{"compound": "Si(111) with a monolayer of hydrogen (one H bound to each top Si)", "system": "reaction Si-H* + GaMe3 → Si-GaMe2* + CH4 (ligand exchange on a hydrogen-ended surface), in-plane supercell area of 1.15 nm²", "method": "r2SCAN+rVV10", "remark": "not checked against measurements", "activation energy Ea measured from the adsorbed state [eV]": 1.11, "transition-state energy relative to the separated reactants [eV]": 0.72, "back-reaction barrier from the surface-bound products [eV]": 1.80, "effective barrier with desorption included (largest climb from any state to a later one along the reaction path) [eV]": 1.11}
{"compound": "clean (0001) surface of Ru", "system": "reaction WCl5 → WCl4* + Cl* (dissociative adsorption), A = 1.01 nm² per surface cell", "method": "RPBE//r2SCAN+rVV10", "remark": "r2SCAN+rVV10 missed its lab check on barriers", "Ea from the adsorbed state [eV]": 0.14, "transition-state energy relative to the separated reactants [eV]": -2.31}
{"compound": "fluorinated (111)-oriented slab of bixbyite In₂O₃ with 10.1 × 10¹⁴ fluorine atoms per cm²", "system": "etch step *InF4 + *O + HF(g) + HF(g) → *InF4-F + *O-H + HF(g) (HF splitting its H-F bond over InF4 and O, with a second HF as the proton's relay), surface area of 1.78 nm² per cell", "method": "ωB97M-V//r2SCAN+rVV10", "remark": "not checked against measurements; a barrierless path may exist; a higher saddle may lie on the way; other bonds change too; the saddle covers only a later part of the step; the saddle may be that of another motion; the surface has many forms, and lower ones may exist", "Ea from the adsorbed state [eV]": 0.57, "overall activation energy with desorption included, taken as the largest climb from any state to a later one [eV]": 1.06}
{"compound": "amorphous SiO₂ surface with an OH density of 4.1 nm⁻²", "system": "reaction [C2H3O2]* + Mo(C6H6)2 → [C2H3O2]Mo(C6H6)* + C6H6 at a full inhibitor layer of acetic acid (bound by AcOH + OH* → C2H3O2* + H2O; 3.4 per nm²), A = 1.45 nm² per cell", "method": "optB88-vdW//r2SCAN+rVV10", "remark": "not checked against measurements; from a constrained structure, not a true saddle; one patch of a glass that a learned potential made; the slab has a lower form", "activation barrier relative to the adsorbed state [eV]": 1.86}
{"compound": "otherwise hydrogen-covered 4H-SiC(0001)", "system": "reaction SiH2(g) + CH3* → CH2(SiH3)* (insertion in a surface bond) at a surface Si atom, H bonded to a neighbouring Si, A = 0.98 nm² per cell", "method": "RPBE//r2SCAN+rVV10", "remark": "not checked against measurements", "Ea from the adsorbed state [eV]": 0.83, "reverse activation energy [eV]": 2.71}
{"compound": "GaN(101̄0) with each topmost Ga capped by one NH₂ and each topmost N by one H", "system": "etch step *Ga + *NH2 + HF(g) → *Ga-F + NH3(g) (HF turning NH2 into NH3), simulation cell of 0.99 nm²", "method": "HSE06-D3(BJ)//r2SCAN+rVV10", "remark": "not checked against measurements; a barrierless path may exist; a higher saddle may lie on the way; the saddle covers only a later part of the step", "energy barrier measured from the path's initial state [eV]": 0.60, "transition-state energy relative to the separated reactants [eV]": -0.50}
{"compound": "hydroxylated rutile SnO₂(110) at terminal and bridging OH coverages of 4.7 and 4.7 per nm²", "system": "reaction OH* + CF3COOH → O2CCF3* + H2O (surface group's replacement), A = 1.29 nm² per surface cell", "method": "RPBE//r2SCAN+rVV10", "remark": "not checked against measurements; sensitive to the slab's thickness", "Ea from the adsorbed state [eV]": 1.26, "transition-state energy relative to the separated reactants [eV]": 1.13, "reverse barrier height with respect to the products in their adsorbed state [eV]": 0.94}
{"compound": "Cl-covered Si(001)-2×1", "system": "reaction SiCl2(g) + Cl* → SiCl3* (insertion in a surface bond) at a surface Ge atom next to Si, 2.36 nm² cell", "method": "RPBE//r2SCAN+rVV10", "remark": "not checked against measurements", "Ea from the adsorbed state [eV]": 0.66, "transition-state energy relative to the separated reactants [eV]": 0.80, "reverse activation energy [eV]": 1.45, "overall kinetic barrier (largest cumulative energy climb between any state and a later one) [eV]": 0.80}
{"compound": "a-Si₃N₄ with 4.3 NH₂/nm² and 4.3 NH/nm²", "system": "reaction iPrOH → OiPr* + H* (by O-H scission, opening one of the surface's Si-N bonds; iPrOH = isopropanol), A = 1.16 nm² per cell", "method": "HSE06-D3(BJ)//r2SCAN+rVV10", "remark": "r2SCAN+rVV10 missed its lab check on barriers; its edge-sharing tetrahedra may be unusually reactive; one patch of a glass that a learned potential made; the slab has a lower form", "activation barrier relative to the adsorbed state [eV]": 1.40, "transition-state energy relative to the separated reactants [eV]": 0.48}
{"compound": "amorphous Al₂O₃ surface with an OH density of 7.2 nm⁻²", "system": "reaction Mo(MeCp)(CO)2(NO) → Mo(MeCp)(CO)(NO)* + CO (Mo(MeCp)(CO)2(NO) = dicarbonyl(methylcyclopentadienyl)(nitrosyl)molybdenum), A = 1.11 nm² per cell", "method": "rev-vdW-DF2//r2SCAN+rVV10", "remark": "r2SCAN+rVV10 missed its lab check on barriers; one patch of a glass that a learned potential made; the slab has a lower form", "activation barrier relative to the adsorbed state [eV]": 1.28, "transition-state energy relative to the separated reactants [eV]": 0.35}
{"compound": "H/Ge(111)", "system": "reaction GeH3(g) + H* → GeH4(g) (abstraction by a radical) at a surface Ge atom, A = 1.25 nm² per surface cell", "method": "HSE06-D3(BJ)//r2SCAN+rVV10 with a CCSD(T) cluster correction", "remark": "r2SCAN+rVV10 missed its lab check on barriers", "Ea from the adsorbed state [eV]": 0.29, "transition-state energy relative to the separated reactants [eV]": 0.07, "reverse barrier height with respect to the products in their adsorbed state [eV]": 0.83, "overall reaction barrier, maximum energy rise from any state to a subsequent state, including product desorption [eV]": 0.29}
{"compound": "Re(0001) bearing 3.8 terrace F per nm²", "system": "etch step *ReO3 + *F → ReO3F(g) (the Re is an adatom, and takes F from the terrace), surface area of 1.05 nm² per cell", "method": "RPBE//r2SCAN+rVV10", "remark": "not checked against measurements; a higher saddle may lie on the way; the products lie above the transition state; the saddle covers only part of the step", "E_act [eV]": 0.49, "overall activation energy with desorption included, taken as the largest climb from any state to a later one [eV]": 1.55}
{"compound": "clean InN (112̄0)", "system": "reaction Zn (adatom) + In (top layer) → Zn (top layer) + In (adatom) (an adatom's exchange into the top layer), A = 1.40 nm² per surface cell", "method": "HSE06-D3(BJ)//r2SCAN+rVV10", "remark": "not checked against measurements", "E_act [eV]": 1.34, "reverse activation energy [eV]": 1.75}
{"compound": "clean (111) surface of Ir", "system": "reaction C5H5* → C5H4* + H* (ligand's decomposition on a metal; following CpH → C5H5* + H), A = 1.02 nm² per surface cell", "method": "RPBE//r2SCAN+rVV10", "E_act [eV]": 1.25, "reverse activation energy [eV]": 0.39}
{"compound": "clean Si(001)-2x1 with its in-plane lattice constant changed by −1.5%", "system": "reaction Sb (second layer) + Si (top layer) → Sb (top layer) + Si (second layer) (direct exchange between the top two layers; the two bonded atoms swap places directly, with no adatom or vacancy to help), A = 2.29 nm² per surface cell", "method": "r2SCAN+rVV10", "remark": "not checked against measurements", "E_act [eV]": 0.65, "reverse activation energy [eV]": 1.96}
{"compound": "bare α-MoO3(010)", "system": "ligand transfer O* + SOCl2 → O-SOCl* + Cl*, which hands Cl to a top Mo atom (originally bonded to 6 O), 1.29 nm² cell", "method": "RPBE//r2SCAN+rVV10", "remark": "not checked against measurements; a lower path may exist; the slab may be too thin", "Ea from the adsorbed state [eV]": 2.52, "transition-state energy relative to the separated reactants [eV]": 2.76, "reverse activation energy [eV]": 0.27, "overall barrier height, max(Ej − Ei) for state j after state i [eV]": 2.76}
{"compound": "hydroxylated MgO(111), with 13.1 bridging OH per nm²", "system": "reaction O-H* + MoO2Cl2 → O-MoO2Cl* + HCl (first ligand exchange), 0.91 nm² cell", "method": "HSE06-D3(BJ)//r2SCAN+rVV10", "remark": "r2SCAN+rVV10 missed its lab check on barriers", "Ea from the adsorbed state [eV]": 0.25, "transition-state energy relative to the separated reactants [eV]": -1.31, "reverse barrier relative to an intermediate state [eV]": 0.78, "overall reaction barrier, maximum energy rise from any state to a subsequent state, including product desorption [eV]": 0.60}
{"compound": "amorphous TiO2 with 4.1 OH per nm²", "system": "reaction HfCl4 → HfCl3* + Cl*, 1.46 nm² cell", "method": "rev-vdW-DF2//r2SCAN+rVV10", "remark": "r2SCAN+rVV10 missed its lab check on barriers; one patch of a glass that a learned potential made", "activation barrier relative to the adsorbed state [eV]": 0.63, "transition-state energy relative to the separated reactants [eV]": -1.11}
{"compound": "TiC(100) (clean surface)", "system": "reaction SiMe3(NMe2) → C5H14NSi* + H* (by C-H scission; SiMe3(NMe2) = (dimethylamino)trimethylsilane), A = 1.21 nm² per cell", "method": "RPBE//r2SCAN+rVV10", "remark": "r2SCAN+rVV10 missed its lab check on barriers", "activation barrier relative to the adsorbed state [eV]": 1.23, "transition-state energy relative to the separated reactants [eV]": 1.83}
{"compound": "H-covered In0.5Ga0.5P(001)-2×2", "system": "reaction PH3(g) + H* → PH2* + H2(g) (exchange with a surface group; the molecule's H atom bonds to the surface group's H atom, and the rest of the molecule stays on the surface) at a surface P atom, one H on each dimer, 1.28 nm² cell", "method": "r2SCAN+rVV10", "remark": "not checked against measurements; one random arrangement of the alloy", "Ea from the adsorbed state [eV]": 1.67, "transition-state energy relative to the separated reactants [eV]": 1.30, "reverse barrier height with respect to the products in their adsorbed state [eV]": 0.79, "overall reaction barrier, maximum energy rise from any state to a subsequent state, including product desorption [eV]": 1.67}
{"compound": "hydroxylated m-ZrO₂(1̄11) slab carrying 4.5 bridging OH per nm²", "system": "reaction O-H* + Ru(dmbd)(CO)3 → O-Ru(CO)3(dmbd·H)* (Ru(dmbd)(CO)3 = tricarbonyl(2,3-dimethylbutadiene)ruthenium), A = 1.33 nm² per cell", "method": "HSE06-D3(BJ)//r2SCAN+rVV10", "remark": "r2SCAN+rVV10 missed its lab check on barriers; a higher saddle may lie on the way; a lower path may exist", "activation barrier relative to the adsorbed state [eV]": 1.58, "transition-state energy relative to the separated reactants [eV]": 0.46}
{"compound": "AlN(0001) with 3 NH₂ + 1 NH₃ per four top-layer Al atoms, one on each", "system": "etch step *Al + *NH2 + HF(g) + H2O(g) → *Al-F + H2O(g) + NH3(g) (HF turning NH2 into NH3, with H2O as the proton's relay), simulation cell of 1.00 nm²", "method": "rev-vdW-DF2//r2SCAN+rVV10", "remark": "not checked against measurements; the polar slab has an unscreened field", "activation barrier (from an intermediate) [eV]": 1.61, "transition-state energy relative to the separated reactants [eV]": 0.35, "backward barrier from a reaction intermediate [eV]": 0.44}
{"compound": "clean (111) surface of Pd", "system": "reaction SiMe3(NMe2) → SiMe3* + NMe2* (dissociative adsorption), A = 1.05 nm² per surface cell", "method": "RPBE//r2SCAN+rVV10", "remark": "r2SCAN+rVV10 missed its lab check on barriers; its electronic state is in doubt", "Ea from the adsorbed state [eV]": 1.44, "transition-state energy relative to the separated reactants [eV]": 2.03, "reverse activation energy [eV]": 0.74, "overall kinetic barrier (largest cumulative energy climb between any state and a later one) [eV]": 2.03}
{"compound": "H-terminated Si(001)-(2×1) apart from the reaction site, with one subsurface P atom directly below the reaction site", "system": "reaction Ge2H6(g) → GeH3* + GeH3* (dissociative adsorption) at the two atoms of one dimer (bare Si and bare Si), A = 2.36 nm² per surface cell", "method": "RPBE//r2SCAN+rVV10", "remark": "r2SCAN+rVV10 missed its lab check on barriers; a lower path may exist", "Ea from the adsorbed state [eV]": 0.57, "transition-state energy relative to the separated reactants [eV]": 0.92, "reverse activation energy [eV]": 1.82, "overall kinetic barrier (largest cumulative energy climb between any state and a later one) [eV]": 0.92}